CaAuGa (space group Imm2)
functional: r2SCAN
hyperbolic bandwidth: 0.00 eV
mean interband ε″ (800–2500 nm): 25